Crystal; Symmetry; Case; Functional; Minimum O-B distance [Å]; d(O–nearest ideal B site) [Å]; Jump length λ of the oxygen atom [Å]
TiB2; P6/mmm, no. 191; oxygen diffusing interstitially, at the highest saddle for diffusion in three dimensions, O next to 2 B; r²SCAN; 1.36; 0.96; 1.46